DFT results

Crystal & Case & Theory & Result \\
\hline
reaction Al(Me-amd)(CH3)2* → Al(CH3)2* + Me-amd* on Rh(111) & Me-amd: N,N'-dimethylacetamidinate & rev-vdW-DF2 & d(Al–N) at the transition state for the bond being cleaved 2.77 angstrom; TS imaginary mode frequency with a frozen slab (absolute value) 131 1/cm; net Bader charge of the adsorbate at the transition state 0.66 e; ΔZPE‡ (forward) -0.04 eV \\
reaction Al(CH3CH(CH2)CH3)2(N(CH3)2)* → Al(CH3CH(CH2)CH3)2* + N(CH3)2* on Al/Sc-terminated Al3Sc(111) & - & rev-vdW-DF2 & d(Al–N) at the transition state for the bond being cleaved 2.90 angstrom; TS imaginary mode frequency with a frozen slab (absolute value) 102 1/cm; ΔZPE‡ (forward) -0.04 eV \\
elementary step Al(N(CH$_3$)$_2$)2I* → Al(N(CH$_3$)$_2$)I* + N(CH$_3$)$_2$* on the Al termination of γ-TiAl(110) & - & rev-vdW-DF2 & d(Al–N) at the transition state for the bond being cleaved 2.99 angstrom; TS imaginary mode frequency with a frozen slab (absolute value) 107 1/cm; net Bader charge of the adsorbate at the transition state -1.47 e; ΔZPE‡ (forward) -0.05 eV \\
reaction AlH(iPr-amd)* → AlH* + iPr-amd* on Co(0001) & iPr-amd: N,N'-diisopropylacetamidinate & rev-vdW-DF2 & d(Al–N) at the transition state for the bond being cleaved 2.72 angstrom; TS imaginary mode frequency with a frozen slab (absolute value) 74 1/cm; net Bader charge of the adsorbate at the transition state 0.26 e; ΔZPE‡ (forward) -0.01 eV \\